Simulation summary

Q: What does r²SCAN+rVV10 give for P₂TeS₆ in R3, no. 146?
A: The principal component of the electric field gradient at the tellurium site is 3.22 ×10²¹ V/m² and the EFG asymmetry parameter η at the Te site is 0.00.

Task: estimate the r²SCAN+rVV10 result for CuNi₂Te₃ in P2₁/m, no. 11.
Answer: resistivity–mean free path product along the worst axis 46.4 ×10⁻¹⁶ Ω m²